crystal	symmetry	theory	result
FeNi6Cu	P4/mmm	DFT (r2SCAN)	unscreened Drude plasma energy 6.29 eV; smallest principal Drude plasma energy ħω_p 6.12 eV; localized surface plasmon resonance quality factor −ε1/ε2 at 633 nm 0.60; fraction of incident sunlight absorbed by an opaque specimen 29 %; T_vis of a 10 nm film 18 %; width of the hyperbolic region 0.00 eV
Nb2WMn	Fm-3m	DFT (r2SCAN)	Fermi-level density of states 0.61 per eV per atom